First-principles data

CaCuSi (10-12) (P6<sub>3</sub>/mmc, #194); r2SCAN; electron work function: 3.92 eV
CaTbAl6H (Amm2), no spin; r2SCAN; density: 3.70 g/cc; total DOS at the Fermi energy: 0.266 per eV per atom
Dy5Pd2Cd (I4/mcm), interstitial H; r2SCAN (remark: 4f moments left out); E<sub>bind</sub> (single H interstitial): 1.22 eV; relaxation volume of one H interstitial: -0.2 Å^3; change in total magnetic moment of the cell on adding one H atom: -1 μ_B
Si: silicon with 1 As and 2 Ga added, and 1 Si removed, structure 9ff758; PBEsol; energy difference ΔE with respect to the starting configuration: -0.23 eV
ThP<sub>2</sub>S<sub>6</sub> (P4<sub>2</sub>/m, #84); r2SCAN; average surface energy γ<sub>avg</sub> of the Wulff particle: 0.33 J/m²; area fraction of the dominant facet family in the Wulff shape: 58 %; flatness of the equilibrium crystal shape: 1; Wulff shape elongation: 1.44; particle sphericity from the Wulff construction: 0.90; energy of formation for a particle 5 nanometres in size: -0.929 eV per atom
BiI3 (Cmcm); optB86b-vdW; ΔE<sub>f</sub>: -0.38 eV per atom [experiment: BiI3 (AsI3 type, R-3): formation enthalpy = -36 kcal/mol (298 K)]
CuHgCl<sub>3</sub> (P2<sub>1</sub>/m, #11); r²SCAN+rVV10; ΔE<sub>f</sub>: -0.70 eV per atom
Na<sub>4</sub>Mg<sub>3</sub>Sb<sub>2</sub>O<sub>10</sub> (C2/m, #12); r2SCAN; V/N: 11.6 Å3/atom